compound & space group & case & method & remark & result \\
\hline
tetragonal MnN & - & +1.5% axial strain in the [110] direction & MACE-MPA-0 (machine-learned potential) & doubtful & highest zone-centre vibration of the computed cell 322.3 cm⁻¹; energy relative to the unstrained cell 0.873 meV/atom; uniaxial stress, positive in tension 2.007 GPa \\
triclinic Cu$_{4}$Zn$_{2}$Ge$_{2}$Se$_{5}$S$_{3}$ & P1 & - & HSE06 & - & highest zone-centre vibration of the computed cell 371.0 cm⁻¹ \\
monoclinic ordered ZrSe$_{1.75}$S$_{0.25}$ & Cm & - & rVV10 & - & highest zone-centre vibration of the computed cell 286.9 cm⁻¹; energy of mixing from ZrS2 and ZrSe2 in the P63mc structure 1.031 meV/atom \\
tetragonal RuPd$_{2}$Al$_{3}$ & P4/mmm & - & MACE-MPA-0 (machine-learned potential) & - & highest zone-centre vibration of the computed cell 336.7 cm⁻¹ \\
tetragonal Rb$_{3}$AgMg$_{4}$Sb$_{4}$ & I4mm & - & PET-OMAD-S (machine-learned potential) & - & highest zone-centre vibration of the computed cell 294.1 cm⁻¹ \\
orthorhombic CsRbNiO$_{2}$ & Cmcm & - & HSE06 & - & highest zone-centre vibration of the computed cell 841.5 cm⁻¹; largest spin moment on one atom 1.461 μB; energy of mixing from Cs2NiO2 and Rb2NiO2 in the I4/mmm structure 7.407 meV/atom \\
orthorhombic Fr$_{2}$Mn$_{2}$Br$_{5}$Cl & Amm2 & - & HSE06 & not the ground state & highest zone-centre vibration of the computed cell 241.5 cm⁻¹; largest spin moment on one atom 4.601 μB; energy of mixing from FrMnCl3 and FrMnBr3 in the P63/mmc structure 1.152 meV/atom \\
orthorhombic MgMnPt$_{2}$ & Pmmm & at p = 3 GPa & SevenNet-0 (machine-learned potential) & - & highest zone-centre vibration of the computed cell 277.8 cm⁻¹ \\
trigonal AlB$_{2}$As$_{2}$Sb & P3m1 & - & r2SCAN & - & highest zone-centre vibration of the computed cell 625.7 cm⁻¹ \\
L10 CrPt & - & - & MACE-MPA-0 (machine-learned potential) & - & highest zone-centre vibration of the computed cell 213.8 cm⁻¹ \\
monoclinic InGa$_{2}$BAs$_{3}$P & Cm & - & GFN1-xTB (tight binding) & - & highest zone-centre vibration of the computed cell 570.6 cm⁻¹; energy of mixing from InGa2BAs4 and InGa2BP4 in the Cm structure -3.148 meV/atom \\
SrCa2SnO & P4/mmm & - & PBEsol & - & highest zone-centre vibration of the computed cell 380.6 cm⁻¹ \\
Ga8Sb7As & F-43m & - & PBEsol & - & highest zone-centre vibration of the computed cell 222.8 cm⁻¹; energy of mixing from GaAs and GaSb in the F-43m structure 13.09 meV/atom \\
tetragonal La$_{2}$NiO$_{2}$ & I4/mmm & - & r2SCAN & - & highest zone-centre vibration of the computed cell 534.0 cm⁻¹ \\
K2LiScI6 & I4/m & - & PET-OMat-S (machine-learned potential) & - & highest zone-centre vibration of the computed cell 210.5 cm⁻¹ \\
monoclinic MgPb$_{4}$Te$_{3}$SSe & Cm & - & HSE06 & - & highest zone-centre vibration of the computed cell 193.0 cm⁻¹; energy of mixing from MgPb4S4Se and MgPb4Te4Se in the C2/m structure 21.31 meV/atom \\
monoclinic Y$_{2}$SiS & C2/m & - & MACE-MPA-0 (machine-learned potential) & - & highest zone-centre vibration of the computed cell 296.2 cm⁻¹ \\
tetragonal MoNi$_{5}$ & P4/mmm & - & PET-OMat-S (machine-learned potential) & - & highest zone-centre vibration of the computed cell 276.9 cm⁻¹ \\
tetragonal AuGaSe$_{2}$ & I-42d & - & PET-OMat-S (machine-learned potential) & - & highest zone-centre vibration of the computed cell 219.6 cm⁻¹ \\
monoclinic InAl$_{4}$AsPSb$_{3}$ & Cm & - & HSE06 & - & highest zone-centre vibration of the computed cell 405.3 cm⁻¹; energy of mixing from InAl4As2Sb3 and InAl4P2Sb3 in the Cm structure 0.470 meV/atom \\
triclinic BaCa$_{8}$AsP$_{5}$ & P1 & - & PBEsol & - & highest zone-centre vibration of the computed cell 281.1 cm⁻¹; energy of mixing from BaCa8As6 and BaCa8P6 in the R-3 structure 1.014 meV/atom; hole mass (harmonic mean over directions) 0.603 m_e \\
hexagonal SrAg$_{3}$Al$_{2}$ & P6/mmm & - & PBEsol & - & highest zone-centre vibration of the computed cell 294.1 cm⁻¹ \\
monoclinic Sc$_{3}$Br$_{2}$ClI$_{6}$ & Cm & - & PET-OMat-S+D3(BJ) (machine-learned potential) & - & highest zone-centre vibration of the computed cell 419.3 cm⁻¹; energy of mixing from ScBrI2 and ScClI2 in the Cm structure 0.053 meV/atom \\
cubic ordered AlSb$_{0.75}$As$_{0.25}$ & Pm-3m & - & r2SCAN & - & highest zone-centre vibration of the computed cell 233.2 cm⁻¹ \\
orthorhombic BeCdSeTe & Pmm2 & - & PBEsol & - & highest zone-centre vibration of the computed cell 463.2 cm⁻¹; energy of mixing from Be2SeTe and Cd2SeTe in the P-4m2 structure 60.01 meV/atom \\
RbKSrCaSb2 & Pmm2 & - & PBEsol & - & highest zone-centre vibration of the computed cell 190.6 cm⁻¹; energy of mixing from RbKCa2Sb2 and RbKSr2Sb2 in the P4mm structure 9.260 meV/atom \\
orthorhombic La$_{3}$Ni$_{2}$ & Fmmm & - & MACE-MPA-0 (machine-learned potential) & - & highest zone-centre vibration of the computed cell 101.1 cm⁻¹ \\
orthorhombic KInH$_{2}$ & Cmcm & - & HSE06 & - & highest zone-centre vibration of the computed cell 1498 cm⁻¹ \\
ScZrCo2 & Cmmm & - & PET-OMat-S (machine-learned potential) & - & highest zone-centre vibration of the computed cell 273.4 cm⁻¹ \\
SrCaBr4 & P2/m & - & rVV10 & - & highest zone-centre vibration of the computed cell 214.0 cm⁻¹ \\
monoclinic BaSrLaTaO$_{6}$ & Cm & - & r2SCAN & - & highest zone-centre vibration of the computed cell 778.5 cm⁻¹ \\
cubic La$_{4}$InAgS$_{8}$ & F-43m & - & PBEsol & - & highest zone-centre vibration of the computed cell 309.7 cm⁻¹; energy of mixing from La5AgS8 and In5AgS8 in the F-43m structure 20.69 meV/atom; Poisson's ratio (Hill average) 0.360; longitudinal speed of sound in a polycrystal 4.233 km/s; transverse speed of sound in a polycrystal 1.981 km/s; elastic Debye temperature 219.4 K \\